Calculated properties

We ran r²SCAN on an In atom (bonded to 5 O at 2.07 to 2.20 Å) in amorphous InGaZnO₄ with a low mass density of 5.24 g cm⁻³ (defect-free, quenched sample 7) (remark: such values missed their lab check, which had only other elements; a learned potential made the glass) and found that its quadrupole coupling C_Q of ¹¹⁵In is -86 MHz and its field-gradient asymmetry η is 0.88.